Formula & Case & Functional & Remark & Electric quadrupole coupling constant C_Q of the O-17 nucleus [MHz] & EFG tensor asymmetry \\
\hline
amorphous InGaZnO4 of low density (4.75 g/cm³) & O atom (bonded to 2 In and 1 Zn at 1.98 to 2.12 Å), defect-free, quenched sample 3 & DFT-r2SCAN & such values missed their lab check; a learned potential made the glass & -3.10 & 0.87 \\